Crystal, Space group, Case, Functional, Remark, Result, measured
PbZnS₂, I4/mcm, -, PBE, -, lowest optical-branch frequency at the BZ center (negative for an imaginary mode) -48.83 1/cm, -
ZnSiN₂, R3m, (0001) in-plane biaxial strain of +1.6%, PET-OMAD-S (machine-learned potential), -, lowest optical-branch frequency at the BZ center (negative for an imaginary mode) 165.9 1/cm, -
LaScN₂, P4/mmm, -, MACE-MPA-0 (machine-learned potential), -, lowest optical-branch frequency at the BZ center (negative for an imaginary mode) -339.2 1/cm, -
PbCaTi₂O₆, I-42m, -, LDA, -, "lowest optical-branch frequency at the BZ center (negative for an imaginary mode) -87.87 1/cm; ε_∞ (isotropic average) 7.516; n_avg (long-wavelength limit, mean over directions) 2.741", -
Ga₂Al₃NAs₄, I-4m2, -, GFN1-xTB (tight binding), -, lowest optical-branch frequency at the BZ center (negative for an imaginary mode) 43.93 1/cm, -
MnZnS2, P-3m1, -, PBEsol, not the ground state, lowest optical-branch frequency at the BZ center (negative for an imaginary mode) 82.53 1/cm, -
chalcopyrite CuInSe2, I-42d, +1.5% biaxial strain in the (001) plane, PBEsol, -, lowest optical-branch frequency at the BZ center (negative for an imaginary mode) 56.64 1/cm, -
β-Sn₃N₄, P6₃/m, -, PET-OMAD-S (machine-learned potential), -, lowest optical-branch frequency at the BZ center (negative for an imaginary mode) -266.2 1/cm, -
GeSSe, P3m1, -, PBE+D3(BJ), -, lowest optical-branch frequency at the BZ center (negative for an imaginary mode) 28.84 1/cm, -
rutile NbO₂, -, -, MACE-MPA-0 (machine-learned potential), -, lowest optical-branch frequency at the BZ center (negative for an imaginary mode) 98.78 1/cm, -
ZrTaC₂, P4/mmm, -, PET-OMAD-S (machine-learned potential), -, lowest optical-branch frequency at the BZ center (negative for an imaginary mode) 187.2 1/cm, -
YSc₂Ga₂N₅, I4mm, -, PET-MAD-S 1.6 (machine-learned potential), -, lowest optical-branch frequency at the BZ center (negative for an imaginary mode) -145.9 1/cm, -
BiScH₆, Fm-3m, -, PET-OMAD-S (machine-learned potential), -, lowest optical-branch frequency at the BZ center (negative for an imaginary mode) -144.1 1/cm, -
In₅GaBi₆, P-4m2, -, PET-OMAD-S (machine-learned potential), -, lowest optical-branch frequency at the BZ center (negative for an imaginary mode) 24.12 1/cm, -
rutile-type SiO₂, -, "ε_[110] = +2.4%, uniaxial", r2SCAN, -, lowest optical-branch frequency at the BZ center (negative for an imaginary mode) 234.9 1/cm; ε_∞ (isotropic average) 3.268, unstrained SiO2 (phase not stated): electronic permittivity = 2.3 (from n squared)
Hf3NbO8, Amm2, -, MACE-MPA-0 (machine-learned potential), -, lowest optical-branch frequency at the BZ center (negative for an imaginary mode) 71.85 1/cm, -